r2SCAN+U gives Sc2TiVO6 (space group R3) a B/G of 2.17, a longitudinal wave speed c_L of 8.42 km s⁻¹, a S-wave velocity V_S of 4.50 km s⁻¹, an average acoustic velocity of 5.02 km s⁻¹, a Debye temperature θ_D of 671 K and a minimal lattice thermal conductivity (k_min) of 2.0 W/mK.

r2SCAN+rVV10 predicts that Y2NiSb4 (space group P-4m2) (remark: metallic, and in good metals electrons carry most of the heat) has a B/G of 1.99, a longitudinal wave speed c_L of 4.32 km s⁻¹, a S-wave velocity V_S of 2.37 km s⁻¹, an average acoustic velocity of 2.64 km s⁻¹, a Debye temperature θ_D of 270 K and a minimal lattice thermal conductivity (k_min) of 0.60 W/mK.